According to r2SCAN+rVV10, MoTiS₂Se₂ in P3m1, No. 156 has a lattice parameter along the a axis of 3.318 Å, a cell parameter along the c axis of 12.58 Å, a ρ of 5.064 g/cm³, an average nearest-neighbor distance of 2.459 Å and a mean bond length at the Se site for 3-fold coordination of 2.545 Å. According to DFT-r2SCAN, PbLiNaGeBr₃Cl₃ in R3, No. 146 (m/n superlattice, m = 2, n = 2) has a mean atomic volume of 29.2 Å3/atom. At the RPA@r2SCAN level, Ti₂Fe₄SiGe in P4/mmm, No. 123 (m/n superlattice, m = 1, n = 1) shows an E_form of -0.49 eV per atom. At the MS-B86bl level, the palladium zinc oxide PdZnO₂ in R-3m, No. 166 (remark: doubtful: it includes the strain energy of another functional's geometry) shows an E_form of -0.60 eV per atom.